We ran r²SCAN on a nanosheet of TlRuOCl4 (space group C2/m, monoclinic) (1 layer thick) (remark: doubtful: it includes the strain energy of another functional's geometry) and found that its ΔEf is -0.89 eV/atom.
We ran optB88-vdW on Au substituting for Zn in La4Ag3Zn (space group P4/mmm) (1 in 4) (remark: doubtful: it includes the strain energy of another functional's geometry) and found that its substitutional energy is -0.94 eV.
We ran r²SCAN on Zr-site Hf in ZrLi2K2Te4 (space group C2, monoclinic) (on 1 of 4 sublattice sites) and found that its cell length a is 6.576 Å, its lattice parameter b is 14.55 Å, its unit-cell edge length c is 6.564 Å, its average of the 4 shortest interatomic distances from the doping site is 2.715 Å and its relative variation of the volume per atom is -0.092 %.
When the (10-11) face of Co6Ru (space group R-3, rhombohedral) (8.3 Å thick) is calculated with HSE, the mean density of states in a window of roughly ±0.2 eV centred on EF is 0.264 states/eV per atom, the spin polarization ratio near the Fermi energy is -6.32 % and the maximum local spin moment is 2.300 μ_B.
We ran GGA-PBEsol on a (110)-oriented slab of AgNbZr2 (~7 Å thick, outermost Ag replaced by Cd) and found that its mean NN distance is 2.873 Å, its thickness d from the bottommost to the topmost atom is 4.974 Å and its shortest interatomic distance between a substituted site and the remainder of the film is 3.027 Å.
When Ni-site Cu in NiPdF6 (space group R-3, rhombohedral) (on 1 of 4 sublattice sites) is calculated with DFT-LDA (remark: doubtful: it includes the strain energy of another functional's geometry), the substitutional energy is 0.95 eV.
We ran GGA-PBEsol on Ni-site Co in NiMn2Cr (space group Fm-3m, cubic) (on 1 of 8 sublattice sites) (remark: doubtful) and found that its cell length a is 5.644 Å, its average of the 8 shortest interatomic distances from the doping site is 2.432 Å and its relative variation of the volume per atom is -0.136 %.
We ran GGA-PBEsol on the (1 0 0) face of RhRu5 (space group C2/m, monoclinic) (14.1 Å thick) and found that its work function φ is 4.72 eV.
When the neutral Ca self-interstitial in PdCaO3 (space group P6322, hexagonal) (30-atom simulation cell, with respect to the elemental phases) is calculated with DFT-LDA (remark: doubtful: it includes the strain energy of another functional's geometry), the formation energy is -3.74 eV.
When Ga2Cu2ZrY (space group P-6m2, hexagonal) is calculated with vdW-DF2 (remark: doubtful: it includes the strain energy of another functional's geometry), the ΔEf is -0.36 eV/atom.
When the (11-20) surface of Ge3SeTe2 (space group P3m1) (8.2 Å film) is calculated with HSE, the E_vac − E_CBM is 3.94 eV.
We ran HSE on the (0 1 0) face of Cd3O2S (space group Cc, monoclinic) (17.0 Å thick) and found that its valence band maximum below the vacuum level is 6.56 eV.